* amorphous oxide of Ga and Zn in the atomic ratio 1:1, Zn atom (neighbours O at 1.96, 2.00 and 2.02 Å; H at 1.65 Å; nearest metal Zn at 2.93 Å; 1.65 Å from the defect) at interstitial H (charge -1; as H on metal; nearest metals Zn at 1.7 Å, Zn at 1.7 Å, Zn at 3.2 Å, Ga at 3.3 Å and Ga at 3.3 Å): LAK on r2SCAN geometries (remark: such values missed their lab check; a learned potential made the glass; usually not the lowest form at this charge) ⁶⁷Zn quadrupolar coupling constant C_Q 15.7 MHz, quadrupolar asymmetry parameter ηQ 0.48
* amorphous oxide of In and Zn in the atomic ratio 1:1, Zn atom (bonded to 4 O; 3.28 Å from the defect) at an O vacancy (charge +2; the missing O was bonded to 1 In and 3 Zn; nearest metals In at 1.9 Å, Zn at 2.2 Å, Zn at 2.6 Å, Zn at 3.0 Å and Zn at 3.3 Å): HSE06 on r2SCAN geometries (remark: such values missed their lab check; a learned potential made the glass; includes a lasting rearrangement of the glass) ⁶⁷Zn quadrupolar coupling constant C_Q 17.0 MHz
* amorphous In-Ga-Zn-O (In:Ga:Zn = 3:2:1), Zn atom (bonded to 4 O; 3.09 Å from the defect) at an O vacancy (charge +2; the missing O was bonded to 1 In, 1 Ga and 2 Zn; nearest metals Ga at 2.3 Å, Zn at 2.3 Å, Zn at 2.5 Å, In at 2.6 Å and Zn at 3.1 Å): LAK on r2SCAN geometries (remark: such values missed their lab check; a learned potential made the glass) ⁶⁷Zn quadrupolar coupling constant C_Q 28.5 MHz
* amorphous oxide of In and Zn in the atomic ratio 1:2, Zn atom (bonded to 4 O; 3.27 Å from the defect) at an O vacancy holding one H (charge +1; as H on metal; the missing O was bonded to 2 In and 2 Zn; nearest metals Zn at 1.9 Å, In at 2.1 Å, In at 2.2 Å, Zn at 2.7 Å and Zn at 3.4 Å): HSE06 on r2SCAN geometries (remark: such values missed their lab check; a learned potential made the glass; includes a lasting rearrangement of the glass) ⁶⁷Zn quadrupolar coupling constant C_Q 13.3 MHz
* amorphous InGaZnO4 of low density (5.53 g/cm³), Zn atom (bonded to 4 O; to 5 O without the defect; 3.52 Å from the defect) at two interstitial H from a split H2 (charge 0; as one H on metal and a hydroxyl; the metals nearest to either H are Zn at 1.7 Å, Zn at 1.7 Å, Zn at 2.3 Å, Ga at 2.4 Å and Ga at 2.6 Å): HSE06 on r2SCAN geometries (remark: such values missed their lab check; a learned potential made the glass) ⁶⁷Zn quadrupolar coupling constant C_Q -23.4 MHz
* amorphous oxide of Ga and Zn in the atomic ratio 1:5, Zn atom (bonded to 4 O; 3.70 Å from the defect) at interstitial H (charge -1; as H on metal; nearest metals Zn at 1.6 Å, Zn at 1.7 Å, Ga at 3.3 Å, Zn at 3.4 Å and Zn at 3.5 Å): HSE06 on r2SCAN geometries (remark: such values missed their lab check; a learned potential made the glass; usually not the lowest form at this charge; includes a lasting rearrangement of the glass) ⁶⁷Zn quadrupolar coupling constant C_Q -11.6 MHz
* amorphous In-Ga-Zn-O (In:Ga:Zn = 2:1:3), Zn atom (bonded to 4 O and 1 H; to 4 O without the defect; 1.87 Å from the defect) at an O vacancy holding two H (charge 0; as two H on metals; the missing O was bonded to 2 In and 2 Zn; nearest metals In at 2.2 Å, In at 2.2 Å, Zn at 2.4 Å, Zn at 3.1 Å and Zn at 3.1 Å): LAK on r2SCAN geometries (remark: such values missed their lab check; a learned potential made the glass; the sign means little, as η is near 1) ⁶⁷Zn quadrupolar coupling constant C_Q 16.1 MHz
* amorphous In-Ga-Zn-O (In:Ga:Zn = 1:1:4), Zn atom (bonded to 4 O; 2.46 Å from the defect) at an O vacancy holding one H (charge -1; as H on metal; the missing O was bonded to 1 Ga and 2 Zn; nearest metals Zn at 1.4 Å, Ga at 1.8 Å, Zn at 2.0 Å, Zn at 3.4 Å and In at 3.6 Å): r²SCAN (remark: such values missed their lab check; a learned potential made the glass; it may ionize in a larger cell; metals trap two of the electrons, and in HSE06 such forms are almost never as stable as charge +1) ⁶⁷Zn quadrupolar coupling constant C_Q -14.4 MHz, quadrupolar asymmetry parameter ηQ 0.21
* amorphous oxide of In and Zn in the atomic ratio 2:1, Zn atom (bonded to 4 O; to 5 O without the defect; 3.80 Å from the defect) at interstitial H (charge -1; as a hydroxyl; nearest metals Zn at 2.4 Å, Zn at 2.6 Å, In at 2.7 Å, In at 2.8 Å and In at 2.8 Å): HSE06 on r2SCAN geometries (remark: such values missed their lab check; a learned potential made the glass; it may ionize in a larger cell; metals trap two of the electrons, and in HSE06 such forms are almost never as stable as charge +1) ⁶⁷Zn quadrupolar coupling constant C_Q -23.1 MHz
* amorphous In-Ga-Zn oxide (In:Ga:Zn = 1:3:6), Zn atom (bonded to 4 O; 3.80 Å from the defect) at an O vacancy holding one H (charge -1; as H on metal; the missing O was bonded to 1 In, 1 Ga and 2 Zn; nearest metals Zn at 1.5 Å, Ga at 1.7 Å, Zn at 2.0 Å, In at 2.6 Å and Ga at 3.5 Å): r²SCAN (remark: such values missed their lab check; a learned potential made the glass; metals trap two of the electrons, and in HSE06 such forms are almost never as stable as charge +1) ⁶⁷Zn quadrupolar coupling constant C_Q 16.5 MHz, quadrupolar asymmetry parameter ηQ 0.13
* amorphous In-Ga-Zn-O (In:Ga:Zn = 3:1:1), Zn atom (neighbours O at 1.89, 1.96 and 2.05 Å; H at 1.61 Å; nearest metal In at 2.93 Å; 1.61 Å from the defect) at interstitial H (charge -1; as H on metal; nearest metals Zn at 1.6 Å, In at 1.9 Å, In at 3.0 Å, In at 3.4 Å and In at 3.5 Å): HSE06 on r2SCAN geometries (remark: such values missed their lab check; a learned potential made the glass; usually not the lowest form at this charge) ⁶⁷Zn quadrupolar coupling constant C_Q -24.9 MHz, quadrupolar asymmetry parameter ηQ 0.64
* amorphous In-Zn oxide (In:Zn = 1:5), Zn atom (bonded to 4 O; 3.46 Å from the defect) at an O vacancy (charge +2; the missing O was bonded to 4 Zn; nearest metals Zn at 2.1 Å, Zn at 2.4 Å, Zn at 2.5 Å, Zn at 3.1 Å and Zn at 3.2 Å): LAK on r2SCAN geometries (remark: such values missed their lab check; a learned potential made the glass; includes a lasting rearrangement of the glass) ⁶⁷Zn quadrupolar coupling constant C_Q 23.6 MHz
* amorphous In-Ga-Zn oxide (In:Ga:Zn = 1:4:1), Zn atom (bonded to 4 O at 1.88 to 2.08 Å), defect-free, quenched sample 6: r²SCAN (remark: such values missed their lab check; a learned potential made the glass) ⁶⁷Zn quadrupolar coupling constant C_Q -25.9 MHz, quadrupolar asymmetry parameter ηQ 0.50
* amorphous oxide of Ga and Zn in the atomic ratio 2:1, Zn atom (bonded to 4 O; 3.37 Å from the defect) at an O vacancy (charge +2; the missing O was bonded to 3 Ga; nearest metals Ga at 2.5 Å, Ga at 3.3 Å, Zn at 3.3 Å, Zn at 3.4 Å and Ga at 3.5 Å): r²SCAN (remark: such values missed their lab check; a learned potential made the glass; includes a lasting rearrangement of the glass; the sign means little, as η is near 1) ⁶⁷Zn quadrupolar coupling constant C_Q -15.2 MHz, quadrupolar asymmetry parameter ηQ 0.90
* amorphous In-Ga-Zn-O (In:Ga:Zn = 1:1:2), Zn atom (bonded to 4 O at 1.93 to 2.06 Å), quenched sample no. 7, free of defects: HSE06 on r2SCAN geometries (remark: such values missed their lab check; a learned potential made the glass) ⁶⁷Zn quadrupolar coupling constant C_Q 16.0 MHz
* amorphous In-Ga-Zn-O (In:Ga:Zn = 1:3:2), Zn atom (bonded to 4 O; 3.73 Å from the defect) at an O vacancy with one H 3.9 Å away (charge -1; as H on metal; the missing O was bonded to 2 Ga and 1 Zn; the metals nearest to the vacant site are Zn at 1.2 Å, Ga at 1.8 Å, Ga at 2.2 Å, Zn at 3.1 Å and Zn at 3.6 Å): HSE06 on r2SCAN geometries (remark: such values missed their lab check; a learned potential made the glass; metals trap two of the electrons, and in HSE06 such forms are almost never as stable as charge +1; includes a lasting rearrangement of the glass; the sign means little, as η is near 1) ⁶⁷Zn quadrupolar coupling constant C_Q -23.5 MHz